First-principles data

At the DFT (LDA) level, SiGe₄C (P3m1, No. 156) (+2.25% uniaxial strain along [1-100]) shows a computed band gap of 0.00 eV. At the DFT-HSE06 level, CuAlSn2O6 (R3) (at 16 GPa) (remark: doubtful) shows a computed smallest direct gap of 1.449 eV. According to r²SCAN+SOC, HfTi₂GaB (P4/mmm, No. 123) has a formation energy of -0.45 eV per atom. At the MS1 level, Sr2TiNbO6 (I4/m) shows a formation energy of -3.15 eV per atom. At the PET-MAD-S 1.6+D3(BJ) (machine-learned potential) level, BeZn₂Te₃ (P3m1, No. 156) (remark: without LO-TO splitting) shows a highest zone-center phonon of 462 cm⁻¹. At the HSE12s+SOC level, Rh₃Hg₂Sb (P3̄m1, No. 164) shows a computed band gap of 0.00 eV. According to DFT-HSE06, TiAg (Pmma, No. 51) has a lowest optical phonon at the zone centre (negative if imaginary) of 87.08 cm⁻¹. At the BEEF-vdW level, ordered TiS₀.₅Se₀.₅Te (P3m1, No. 156) shows a volume of 26.0 Å³ per atom. According to DFT (LDA), KNaLiSb (R3m) has a volume of 30.0 Å³ per atom. According to DFT-r2SCAN, W3Ti (Fm-3m) has a computed band gap of 0.00 eV. According to PET-MAD-S 1.6 (machine-learned potential), BaPt₂Zn₃ (P6/mmm, No. 191) (remark: without LO-TO splitting) has a highest zone-center phonon of 207 cm⁻¹. At the DFT-HSE06 level, TaAgCo₂ (P4/mmm, No. 123) (on the lattice of TaAgAl2) shows a density of states within about 0.2 eV of the Fermi level of 0.670 states/eV per atom and a mean Fermi velocity of 4.789 10⁵ m/s.